Computed values

TiCu<sub>2</sub>Ga (space group F-43m) | r²SCAN+SOC | calculated band gap: 0.00 eV
ordered ScP<sub>0.25</sub>Sb<sub>0.75</sub> (space group Cmmm) | HSE06 | calculated band gap: 0.00 eV
In<sub>4</sub>AlP<sub>4</sub>As (space group Imm2), under biaxial strain of -1.5% in the (010) plane | r²SCAN+D3(BJ) | volume: 24.3 Å³/atom
GeSi<sub>2</sub>C<sub>3</sub> (space group Cm), under biaxial strain of +2% in the (001) plane | GGA-PBEsol | energy relative to the unstrained cell: 11.83 meV/atom | mean in-plane stress, positive in tension: 8.392 GPa